Calculated properties

B₂NSb (P3m1, #156); PBE+SOC; N(EF): 0.229 states/eV per atom
ReMoS₂Se₂ (P3m1, #156); optB88-vdW; N(EF): 0.776 states/eV per atom
Tl₂TaNbS₅O (Pmmm, #47), P = 1 GPa; PBEsol (remark: doubtful); N(EF): 0.218 states/eV per atom
VSeTe (P-3m1); optB88-vdW; N(EF): 0.189 states/eV per atom; degree of spin polarisation around EF: -61.86 %; highest spin magnetic moment among all atomic sites: 0.946 Bohr magnetons
Cu3Au-type Pt₃In, (111) plane strained biaxially by -1.6%; LDA; N(EF): 0.760 states/eV per atom; ⟨vF⟩: 3.978 10⁵ m/s; elastic strain energy: 10.63 meV/atom; average in-plane stress (σxx + σyy)/2 (tensile > 0): -7.092 GPa
CuCoPtNi (Pmmm, #47); vdW-DF-C09; N(EF): 1.390 states/eV per atom; ⟨vF⟩: 2.529 10⁵ m/s; degree of spin polarisation around EF: -62.77 %; highest spin magnetic moment among all atomic sites: 1.637 Bohr magnetons
TaMoCN (Cm, #8), in the unit cell of TaNbCN; rVV10; N(EF): 0.141 states/eV per atom
AlGa₃N₂P₂ (P3m1, #156), biaxially strained by +2.4% in the (0001) plane, cell otherwise fixed; LDA; N(EF): 0.107 states/eV per atom
Hg₂Ga (P6̄2m, #189); PBEsol; N(EF): 0.371 states/eV per atom
Y2MnCoPb2 (P-4m2); RPBE; N(EF): 0.730 states/eV per atom; degree of spin polarisation around EF: -6.53 %; highest spin magnetic moment among all atomic sites: 3.640 Bohr magnetons
delta′-dititanium nitride, (001) plane strained biaxially by -3%; PBEsol; N(EF): 0.342 states/eV per atom; elastic strain energy: 37.63 meV/atom; average in-plane stress (σxx + σyy)/2 (tensile > 0): -17.54 GPa
WC-type niobium nitride (P6̄m2, #187); WC; N(EF): 0.113 states/eV per atom
scandium nitride (Fm3̄m, #225), P = 9 GPa; PBE; N(EF): 0.024 states/eV per atom
B2 NiMn; revPBE; N(EF): 0.787 states/eV per atom; ⟨vF⟩: 3.457 10⁵ m/s; degree of spin polarisation around EF: -70.34 %; highest spin magnetic moment among all atomic sites: 3.396 Bohr magnetons
NbWAl (P6̄m2, #187); r2SCAN; N(EF): 0.632 states/eV per atom; ⟨vF⟩: 4.561 10⁵ m/s
rock-salt titanium nitride (Fm3̄m, #225); r2SCAN; N(EF): 0.414 states/eV per atom; ⟨vF⟩: 7.285 10⁵ m/s; arithmetic mean of the Voigt and Reuss shear moduli: 204.4 GPa; Hill-averaged Young's modulus: 499.0 GPa; elastic stiffness c11: 622.8 GPa; elastic stiffness c12: 134.7 GPa; vs measured: shear modulus 210 GPa (polycrystal, 298 K), Young's modulus 450 GPa (298 K), C11 625 GPa (cubic), C12 165 GPa (cubic)